Computed values

Q: What does r²SCAN give for a neutral vacancy on the Cd sublattice (site 4 of 4) in monoclinic ordered Cd0.8Zn0.2Te [Cm] (30-atom supercell)?
A: The mean outward shift of the defect site's first shell of neighbours is -0.232 Å and the largest shift of a host atom is 0.316 Å.

Q: What does r²SCAN give for neutral Zn on the Zr site in trigonal Zr3PtNi2Zn3 [P31m] (27-atom supercell)?
A: The mean outward shift of the defect site's first shell of neighbours is -0.027 Å and the largest shift of a host atom is 0.204 Å.

Q: What does r²SCAN give for a neutral vacancy on the Ir sublattice (4-fold site) in tetragonal Y2Ir3CoGa4 [P-4m2] (30-atom supercell)?
A: The mean outward shift of the defect site's first shell of neighbours is -0.362 Å and the largest shift of a host atom is 0.384 Å.

Task: estimate the r²SCAN result for neutral Al on the Nb site in tetragonal TaNbCu3Al3 [P4mm] (32-atom supercell).
Answer: mean outward shift of the defect site's first shell of neighbours -0.023 Å and largest shift of a host atom 0.092 Å

Q: What does r²SCAN give for a neutral vacancy on the Si sublattice (4-fold site) in tetragonal ordered LaNi2Ge0.5Si1.5 [P-4m2] (30-atom supercell)?
A: The mean outward shift of the defect site's first shell of neighbours is 0.122 Å and the largest shift of a host atom is 0.128 Å.

Task: estimate the rVV10 result for a neutral Mn vacancy in MnCl2Br2 [P-1] (30-atom cell).
Answer: mean outward shift of the defect site's first shell of neighbours 0.050 Å and largest shift of a host atom 1.974 Å

Task: estimate the r²SCAN result for a neutral vacancy on the Ge sublattice (site 8 of 12) in rhombohedral Ge6C [R3m] (42-atom supercell).
Answer: mean outward shift of the defect site's first shell of neighbours -0.394 Å and largest shift of a host atom 0.441 Å

Task: estimate the r²SCAN result for neutral Sc on the Ag site (site 2 of 3) in monoclinic Sc6IrAg5 [C2/m] (36-atom supercell).
Answer: mean outward shift of the defect site's first shell of neighbours -0.002 Å and largest shift of a host atom 0.188 Å

Q: What does r²SCAN give for a neutral vacancy on the C sublattice (next to 6 Nb) in trigonal HfNbInC [P-3m1] (32-atom supercell)?
A: The mean outward shift of the defect site's first shell of neighbours is -0.066 Å and the largest shift of a host atom is 0.070 Å.

Q: What does GGA-PBEsol give for neutral B on the C site in orthorhombic UB2C [Pmma] (32-atom supercell)?
A: The mean outward shift of the defect site's first shell of neighbours is 0.067 Å and the largest shift of a host atom is 0.068 Å.

Q: What does r²SCAN give for a neutral vacancy on the Re sublattice in double perovskite LiLa2ReO6 (40-atom supercell)?
A: The mean outward shift of the defect site's first shell of neighbours is 0.248 Å and the largest shift of a host atom is 0.486 Å.

Q: What does r²SCAN give for a neutral vacancy on the Fe sublattice in quadruple perovskite SrFe4Cu3O12 (40-atom supercell)?
A: The mean outward shift of the defect site's first shell of neighbours is 0.200 Å and the largest shift of a host atom is 0.218 Å.

Task: estimate the r²SCAN result for neutral Si on the Mn site in melilite-type Sr2MnSi2O7 (48-atom supercell).
Answer: mean outward shift of the defect site's first shell of neighbours -0.380 Å and largest shift of a host atom 0.491 Å

Task: estimate the r²SCAN result for a neutral vacancy on the Nb sublattice (next to 6 N) in monoclinic Ta2Nb4CN5 [C2/m] (36-atom supercell).
Answer: mean outward shift of the defect site's first shell of neighbours 0.092 Å and largest shift of a host atom 0.110 Å

Task: estimate the r²SCAN result for a neutral Te vacancy in BaGa2Se2Te2 [Cccm] (42-atom cell).
Answer: mean outward shift of the defect site's first shell of neighbours -0.330 Å and largest shift of a host atom 0.426 Å

Q: What does r²SCAN give for a neutral Al vacancy in HfPtAl [P31m] (27-atom cell)?
A: The mean outward shift of the defect site's first shell of neighbours is -0.023 Å and the largest shift of a host atom is 0.153 Å.

Q: What does HSE give for a neutral vacancy on the Se sublattice (site 2 of 2) in trigonal Zn6S3Se2Te [P3m1] (36-atom supercell)?
A: The mean outward shift of the defect site's first shell of neighbours is -0.232 Å and the largest shift of a host atom is 0.642 Å.

Task: estimate the r²SCAN result for neutral Al on the Ni site (next to 8 Al, 1 Ni and 5 Rh) in tetragonal RhNiAl2 [P4/mmm] (24-atom supercell).
Answer: mean outward shift of the defect site's first shell of neighbours 0.051 Å and largest shift of a host atom 0.111 Å

Q: What does HSE give for a neutral vacancy on the Se sublattice in rhombohedral ordered MgSe0.5Te0.5 [R3m] (52-atom supercell)?
A: The mean outward shift of the defect site's first shell of neighbours is -0.182 Å and the largest shift of a host atom is 0.505 Å.

Q: What does r²SCAN give for neutral Al on the In site (site 2 of 3) in monoclinic Sc2In3AlN6 [Cm] (24-atom supercell)?
A: The mean outward shift of the defect site's first shell of neighbours is -0.102 Å and the largest shift of a host atom is 0.490 Å.

Q: What does r²SCAN give for a neutral Pb vacancy (site 4 of 6) in Pb6SnSSe6 [Cm] (42-atom cell)?
A: The mean outward shift of the defect site's first shell of neighbours is 0.110 Å and the largest shift of a host atom is 0.217 Å.

Task: estimate the r²SCAN result for a neutral vacancy on the N sublattice in cubic K2SrNiN6O12 [Fm-3] (44-atom supercell).
Answer: mean outward shift of the defect site's first shell of neighbours -0.553 Å and largest shift of a host atom 1.073 Å

Q: What does GGA-PBEsol give for a neutral vacancy on the In sublattice in orthorhombic InMnTiS3 [Cmcm] (36-atom supercell) (remark: not the ground state)?
A: The mean outward shift of the defect site's first shell of neighbours is -0.028 Å and the largest shift of a host atom is 0.174 Å.

Q: What does GGA-PBEsol give for a neutral Lu vacancy in LuScCu2O2Se2 [P4mm] (32-atom cell)?
A: The mean outward shift of the defect site's first shell of neighbours is 0.120 Å and the largest shift of a host atom is 0.172 Å.

Task: estimate the r²SCAN result for a neutral Ga-on-Al antisite (next to 1 As and 3 Sb) in Ga2Al2AsSb3 [P1] (32-atom cell).
Answer: mean outward shift of the defect site's first shell of neighbours -0.007 Å and largest shift of a host atom 0.012 Å

Q: What does r2SCAN+D3(BJ) give for a neutral vacancy on the S sublattice (site 1 of 7) in trigonal ordered Hf0.25Zr0.75S1.75Se0.25 [P3m1] (36-atom supercell)?
A: The mean outward shift of the defect site's first shell of neighbours is 0.344 Å and the largest shift of a host atom is 0.362 Å.

Q: What does r²SCAN give for a neutral vacancy on the Ta sublattice (site 1 of 2) in hexagonal ordered Ta0.5Nb0.5N [P-62m] (36-atom supercell)?
A: The mean outward shift of the defect site's first shell of neighbours is 0.124 Å and the largest shift of a host atom is 0.158 Å.

Task: estimate the r²SCAN result for a neutral vacancy on the Ta sublattice in tetragonal Ta4AlSi [P4/mcc] (24-atom supercell).
Answer: mean outward shift of the defect site's first shell of neighbours -0.135 Å and largest shift of a host atom 0.209 Å

Q: What does r²SCAN give for a neutral O vacancy (site 7 of 8) in HfTa2TiO8 [Cm] (36-atom cell)?
A: The mean outward shift of the defect site's first shell of neighbours is 0.032 Å and the largest shift of a host atom is 0.116 Å.

Task: estimate the r²SCAN result for a neutral Cd vacancy in Mg4CdZnSe6 [P2/m] (48-atom cell).
Answer: mean outward shift of the defect site's first shell of neighbours 0.041 Å and largest shift of a host atom 0.310 Å

Q: What does r²SCAN give for neutral Pt on the Zr site (14-fold site) in tetragonal Zr4PtCu [P4/mmm] (24-atom supercell)?
A: The mean outward shift of the defect site's first shell of neighbours is 0.038 Å and the largest shift of a host atom is 0.356 Å.

Q: What does r²SCAN give for neutral Cu on the Te site in orthorhombic ordered RbCuS0.5Te0.5 [Amm2] (36-atom supercell)?
A: The mean outward shift of the defect site's first shell of neighbours is 0.099 Å and the largest shift of a host atom is 0.215 Å.